We ran DFT-r2SCAN on Ag4 Au2 Ga1 in P-1 and found that its V_zz(Ga) is 1.69 ×10²¹ V/m², its EFG asymmetry (Ga) is 0.43, its abs(C_Q) for Ga is 6.98 MHz and its highest-frequency Ga NQR line is 3.59 MHz.